r2SCAN meta-GGA run on monoclinic SnNi3CoY (P2/m) (remark: doubtful: a missing or small moment may come from starting with too little spin, or none) finished: average volume per atom = 15 Å^3/atom
r2SCAN meta-GGA run on trigonal In2Ga4PSb5 (P3m1) finished: theoretical band gap = 0.0 eV
rev-vdW-DF2 run on Pb3SnS2Se2 (Cmmm) finished: formation energy per atom = -0.6 eV/atom
r²SCAN+rVV10 run on Cs2KCoH6 (Fm-3m) finished: effective mass of electrons = 1.12 mₑ
TPSS run on rhombohedral Ag2LaMg (R-3m) finished: theoretical band gap = 0.0 eV
PBEsol+DMFT run on orthorhombic MoTa3AsP3 (Amm2) finished: theoretical band gap = 0.0 eV
MACE-MPA-0 (machine-learned potential) run on ScZrGa4 (F-43m) finished: formation energy per atom = -0.5 eV/atom
DFT (PBEsol) run on orthorhombic AgYBaSTeSe (Cmc2_1) finished: formation energy per atom = -1.5 eV/atom
N12 run on Pb2Ge2SeSTe2 (Pm) finished: formation energy per atom = -0.2 eV/atom
rSCAN run on cubic InFe3 (Pm-3m) finished: formation energy per atom = 0.1 eV/atom
r2SCAN meta-GGA run on orthorhombic PdNi2S4 (Cmmm) finished: unit-cell edge length a = 6.682 angstrom, b-axis lattice constant = 9.547 angstrom, lattice constant c = 3.427 angstrom, ρ = 5.348 g/cm³, average distance from each atom to its closest neighbor = 2.368 angstrom, shortest S–neighbor distance in the first coordination shell = 2.356 angstrom
HSE06 hybrid DFT run on tetragonal ordered Ga0.5Al0.5N (P4/mmm), +3% strain applied along the [100] axis finished: theoretical band gap = 2.4 eV
SCAN+rVV10 run on rhombohedral LaBaNO (R3m) finished: theoretical smallest valence-to-conduction band gap at the same k-point = 1.182 eV
HSE06 hybrid DFT run on tetragonal Ru2CaGeAs (I4mm) finished: incompressibility = 118 GPa
r²SCAN+D3(BJ) run on delafossite CuYO2 (R-3m), -1% strain applied along the [11-20] axis finished: energy relative to the unstrained structure = 0.736 meV/atom, tension-positive uniaxial stress = -1.558 GPa
DFT-LDA run on trigonal ZrCu2P2 (P-3m1), +3% strain applied along the [0001] axis finished: average volume per atom = 15 Å^3/atom
EV93 run on monoclinic SrAsPN4 (Cc), using the CaAsPN4 cell parameters finished: theoretical smallest valence-to-conduction band gap at the same k-point = 3.750 eV
OFR2 run on cubic PdFe4Zr (F-43m) finished: formation energy per atom = -0.2 eV/atom
r²SCAN+rVV10 run on monoclinic Cu10PtCo (C2/m) finished: average DOS within approximately ±0.4 eV of the Fermi level = 0.339 states/eV per atom, spin polarisation near the Fermi level = -13.15 %, largest single-site spin moment (m_max) = 1.896 Bohr magnetons, mixing energy relative to PtCu5 and CoCu5 in the Cmmm structure = 4.964 meV/atom
r2SCAN meta-GGA run on tetragonal AuKTe2 (P4/mbm) finished: effective mass of electrons = 0.59 mₑ
MACE-MPA-0 (machine-learned potential) run on orthorhombic Sr2OIBr (Ima2), biaxially strained by +1.5% in the (100) plane, cell otherwise fixed finished: energy relative to the unstrained structure = 2.425 meV/atom, mean in-plane stress σ_∥ (positive = tensile) = 0.786 GPa
rVV10 run on monoclinic Hf2GeS4Se2 (Cm) finished: average volume per atom = 24 Å^3/atom
PET-OMAD-S (machine-learned potential) run on rhombohedral GaAl2N3 (R3) finished: formation energy per atom = -1.2 eV/atom
r2SCAN meta-GGA run on LaMnSi (P4/nmm) (remark: doubtful: it relaxed to a cell whose proportions differ from the given one's by over 8%) finished: softest optical mode frequency at q = 0 (negative if unstable) = 102.2 1/cm
rev-vdW-DF2 run on rhombohedral MgCd6S7 (R3m) finished: hole conductivity effective mass (directional harmonic mean) = 0.350 mₑ
mBEEF run on rhombohedral ordered SnSe1.75S0.25 (R3m) finished: average volume per atom = 27 Å^3/atom
PET-OMAD-S (machine-learned potential) run on rhombohedral PbSrSSe (R3m) finished: G_VRH = 26.29 GPa, Young's modulus E in the Hill approximation = 66.88 GPa, c11 = 80.31 GPa, c12 = 26.93 GPa, c13 = 38.17 GPa, c33 = 72.78 GPa
PET-OMAD-S (machine-learned potential) run on tetragonal Al4RhSrSi2 (P4/mmm) finished: G_VRH = 49.46 GPa, Young's modulus E in the Hill approximation = 123.8 GPa, c11 = 138.3 GPa, c12 = 50.68 GPa, c13 = 57.24 GPa, c33 = 142.4 GPa
DFT (PBEsol) run on trigonal Sn5Si2C (P3m1) finished: formation energy per atom = 0.4 eV/atom
PET-OMat-S (machine-learned potential) run on cubic ZnAuHfMg (F-43m) finished: formation energy per atom = -0.4 eV/atom
PET-OMAD-S+D3(BJ) (machine-learned potential) run on tetragonal Zn4BeS5 (I-4m2) finished: softest optical mode frequency at q = 0 (negative if unstable) = 71.29 1/cm
PBEsol+DMFT run on FePbF6 (R-3), on the lattice of FeSnF6 finished: max. long-lived d moment (PM state) = 4.729 Bohr magnetons, largest unscreened (instantaneous) d-shell local moment = 4.758 Bohr magnetons